At the HSE level, FeNa3As2 in Ibam shows a calculated min. direct gap of 1.40 eV.